| formula | system | theory | remark | lg(r_net / s⁻¹) per site, competing pathways excluded, T = 150 °C | lg(r_net / s⁻¹) per site, competing pathways excluded, T = 250 °C | lg(r_net / s⁻¹) per site, competing pathways excluded, T = 350 °C |
|---|---|---|---|---|---|---|
| clean (100)-oriented TiN surface | reaction RuO4 → RuO3* + O* at a full inhibitor layer of 1-hexyne (bound by BuCCH → C6H9* + ½ H2; 5.6 per nm²), less one molecule per cell,, 1.78 nm² cell, gas at 10 Pa | transition-state theory on optB88-vdW//r2SCAN+rVV10 | not checked against measurements; a surface atom is drawn up, over an unknown barrier; from a constrained structure, not a true saddle; its electronic state is in doubt; other bonds change too; the adsorbed precursor is ionized, so this holds only at about one per cell; the inhibitors move aside, over an unknown barrier; the top may be a constrained point on the way into the layer; the top of the way in, as none of the reaction's own was located; with estimated vibrations | 4.3 | 4.2 | 4.2 |